Computed values

At the r²SCAN level, P21/c-phase HfO2 with 6.25% of the cation sites taken by V and 3.12% of the anion sites taken by N (fully relaxed, single Hf30V2O62N2 SQS) (remark: not checked against measurements) shows a ⟨ε∞⟩ of 4.75.